formula, space group, case, functional, remark, result
InGaZnO4, P2/m, "Al on Zn's site next to a vacancy of O, with its cations ordered, on the O site with 3 In + 1 Zn neighbours at a mean 2.12 Å, net spin 0 μB at charge +3 and 1 μB at charge +2", DD-r2SCAN, one charge is never the lowest (negative U); the pair isn't bound at some charges; such values missed their lab check, vertical absorption energy for exciting an electron from the defect at charge +2 to the conduction band 2.06 eV; vertical photoluminescence energy for hole capture at charge +2 2.03 eV
gaseous ZnClBr, -, name: bromochlorozinc, ωB97M-V without VV10//ωB97X-D3(BJ), -, electric dipole moment 0.32 D
clean (110) surface of tungsten, -, "C atom (bonded to H, 2 C and Ru; C-C 1.42 to 1.47 Å, C-Ru 2.17 Å) of intact adsorbed Ru(EtCp)2, θ = 0.88 nm⁻²", r2SCAN on r2SCAN+rVV10 geometries, "partly dissociated, with a bond stretched by over 18%", "Bader charge on C in the ground state -0.11 e; final-state partial charge on C from Bader analysis, including the charge of the core hole -1.19 e; Bader electrons gained by the adsorbate upon core-hole creation (overestimates the charge transfer) 0.83"
cubic GaAs, -, Si-for-Ga substitution (Si(Ga)), DD-RSH-CAM, this method missed its lab check, highest stable charge state 1 e; minimum stable charge q_min 0.00 e